When interstitial Rh in a bond-switching model of normal-density amorphous SiO2 (q = +3 e, Fermi level in mid-gap, arithmetic mean over the global-minimum sites of the cells) is calculated with DD-PBE0 on r2SCAN geometries (remark: not checked against measurements; the glass is a bond-switching model), the E_sol vs. isolated Rh atom is 4.95 eV.

When zinc replacing nickel (Zn_Ni) in Ni3 Si1 in Pm-3m, #221 (rich limits from the elemental reference phases or the onset of spontaneous vacancy formation, neglecting secondary compound phases) is calculated with DFT-r2SCAN (remark: not checked against measurements), the solution energy of Zn under Ni-rich conditions, relative to bulk Zn is 0.34 eV and the solution energy of Zn under Si-rich conditions, relative to bulk Zn is -0.24 eV.